When an O atom (bonded to 1 In and 2 Ga; 3.72 Å from the defect) at an O vacancy (charge 0; the missing O was bonded to 1 In, 2 Ga and 1 Zn; nearest metals In at 1.6 Å, Zn at 2.0 Å, Ga at 2.3 Å, Ga at 2.5 Å and Ga at 2.8 Å) in amorphous-phase InGaZnO4 is calculated with LAK on r2SCAN geometries (remark: such values missed their lab check; a learned potential made the glass), the electric quadrupole coupling constant C_Q of the O-17 nucleus is 5.66 MHz. When an O atom (bonded to 2 In and 1 Ga; 3.29 Å from the defect) at interstitial H (charge -1; as H on metal; nearest metals In at 2.0 Å, In at 2.0 Å, In at 2.3 Å, Zn at 3.0 Å and Zn at 3.0 Å) in amorphous In-Ga-Zn oxide (In:Ga:Zn = 4:2:3) is calculated with LAK on r2SCAN geometries (remark: such values missed their lab check; a learned potential made the glass; usually not the lowest form at this charge; includes a lasting rearrangement of the glass), the electric quadrupole coupling constant C_Q of the O-17 nucleus is 3.68 MHz. We ran LAK on r2SCAN geometries on an O atom (of a hydroxyl; neighbours In at 2.20 Å (which has 5 O), In at 2.21 Å (6 O), In at 2.38 Å (6 O); H at 1.009 Å; 1.01 Å from the defect) at interstitial H (charge +1; as a hydroxyl; nearest metals In at 2.6 Å, In at 2.6 Å, In at 2.8 Å, In at 2.9 Å and In at 3.1 Å) in amorphous In-Ga-Zn oxide (In:Ga:Zn = 3:1:1) (remark: such values missed their lab check; a learned potential made the glass) and found that its electric quadrupole coupling constant C_Q of the O-17 nucleus is -3.93 MHz and its EFG tensor asymmetry is 0.42. When an O atom (bonded to 3 In and 1 Zn; 3.36 Å from the defect) at an O vacancy (charge +2; the missing O was bonded to 3 In and 1 Zn; nearest metals In at 2.2 Å, In at 2.6 Å, Zn at 2.7 Å, In at 2.7 Å and In at 3.3 Å) in amorphous In-Ga-Zn-O (In:Ga:Zn = 2:1:1) is calculated with LAK on r2SCAN geometries (remark: such values missed their lab check; a learned potential made the glass; includes a lasting rearrangement of the glass), the electric quadrupole coupling constant C_Q of the O-17 nucleus is 2.42 MHz. We ran r²SCAN on an O atom (bonded to 1 In, 1 Ga and 1 Zn; to 1 In, 1 Ga and 2 Zn without the defect; 1.88 Å from the defect) at interstitial H (charge -1; as a hydroxyl; nearest metals In at 2.5 Å, In at 2.6 Å, In at 2.8 Å, Zn at 2.8 Å and Ga at 3.0 Å) in amorphous In-Ga-Zn oxide (In:Ga:Zn = 1:1:2) (remark: such values missed their lab check; a learned potential made the glass; metals trap two of the electrons, and in HSE06 such forms are almost never as stable as charge +1; includes a lasting rearrangement of the glass) and found that its electric quadrupole coupling constant C_Q of the O-17 nucleus is 3.58 MHz and its EFG tensor asymmetry is 0.25. When an O atom (bonded to 4 Zn; 3.13 Å from the defect) at an O vacancy (charge +2; the missing O was bonded to 1 In, 1 Ga and 2 Zn; nearest metals Ga at 2.0 Å, Zn at 2.1 Å, Zn at 2.6 Å, In at 2.7 Å and Zn at 3.2 Å) in amorphous In-Ga-Zn-O (In:Ga:Zn = 1:1:4) is calculated with r²SCAN (remark: such values missed their lab check; a learned potential made the glass; includes a lasting rearrangement of the glass), the electric quadrupole coupling constant C_Q of the O-17 nucleus is -2.40 MHz and the EFG tensor asymmetry is 0.75. When an O atom (bonded to 2 In, 1 Ga and 1 Zn; 2.47 Å from the defect) at an O vacancy (charge 0; the missing O was bonded to 1 Ga and 2 Zn; nearest metals Ga at 1.6 Å, Zn at 1.7 Å, Zn at 1.7 Å, Zn at 3.0 Å and Zn at 3.2 Å) in amorphous In-Ga-Zn-O (In:Ga:Zn = 5:1:3) is calculated with LAK on r2SCAN geometries (remark: such values missed their lab check; a learned potential made the glass), the electric quadrupole coupling constant C_Q of the O-17 nucleus is -2.52 MHz. We ran LAK on r2SCAN geometries on an O atom (bonded to 1 In and 3 Zn at 1.93 to 2.18 Å) (the lower in coupling of 2 such) in amorphous In-Zn-O with In:Zn = 1:1 (pristine structure from quench run 2) (remark: such values missed their lab check; a learned potential made the glass) and found that its electric quadrupole coupling constant C_Q of the O-17 nucleus is -1.87 MHz. We ran LAK on r2SCAN geometries on an O atom (bonded to 2 In and 2 Zn; 3.46 Å from the defect) at interstitial H (charge -1; as a hydroxyl; nearest metals Zn at 2.0 Å, Zn at 2.2 Å, Zn at 2.6 Å, In at 2.6 Å and Zn at 2.7 Å) in amorphous In-Zn oxide (In:Zn = 1:3) (remark: such values missed their lab check; a learned potential made the glass; it may ionize in a larger cell; metals trap two of the electrons, and in HSE06 such forms are almost never as stable as charge +1) and found that its electric quadrupole coupling constant C_Q of the O-17 nucleus is 1.09 MHz. We ran r2SCAN with semicore states on an O atom (bonded to 3 Ga at 1.86 to 2.16 Å) in amorphous-phase Ga2O3 (pristine structure from quench run 4) (remark: such values missed their lab check; a learned potential made the glass) and found that its electric quadrupole coupling constant C_Q of the O-17 nucleus is 3.41 MHz. When an O atom (bonded to 1 In and 2 Ga; 3.55 Å from the defect) at an O vacancy (charge +2; the missing O was bonded to 2 In and 1 Zn; nearest metals In at 2.2 Å, In at 2.5 Å, Zn at 2.7 Å, Ga at 3.4 Å and Ga at 3.5 Å) in amorphous In-Ga-Zn-O (In:Ga:Zn = 1:3:2) is calculated with r²SCAN (remark: such values missed their lab check; a learned potential made the glass; includes a lasting rearrangement of the glass), the electric quadrupole coupling constant C_Q of the O-17 nucleus is -2.76 MHz and the EFG tensor asymmetry is 0.66. We ran r2SCAN with semicore states on an O atom (bonded to 2 In, 1 Ga and 1 Zn at 1.91 to 2.49 Å) in amorphous In-Ga-Zn-O (In:Ga:Zn = 1:2:1) (pristine structure from quench run 4) (remark: such values missed their lab check; a learned potential made the glass; the sign means little, as η is near 1) and found that its electric quadrupole coupling constant C_Q of the O-17 nucleus is -3.09 MHz.